Simulation summary

According to r2SCAN meta-GGA, tetragonal Mn2V5Zn3 [P4/mmm] has a cell volume per atom of 13.8 A^3/atom.

At the r2SCAN+rVV10 level, monoclinic PdS6TaY2 [P2_1/c] shows a D_calc of 5.55 g/cc, a ΔE vs. competing phases of 81 meV/atom, a cohesive energy of the solid of 5.59 eV/atom and a total DOS at the Fermi energy of 0.24 per eV per atom.

According to r2SCAN meta-GGA, rhombohedral N2S2SrZr2 [R-3m] has a K0 of 117 GPa.

When Cu3P (P63cm) is measured, the formation enthalpy is -30.82 kcal/mol (298 K). According to r2SCAN+rVV10, hexagonal Cu3P [P6_3cm] (non-spin-polarized) has a formation energy of -0.04 eV/atom.